Calculated properties

Within r2SCAN, Ti₃InN (Cmcm) is found to have a mean phonon frequency (Ti) of 242 cm-1, a mean phonon frequency (In) of 136 cm-1 and a mean phonon frequency (N) of 519 cm-1.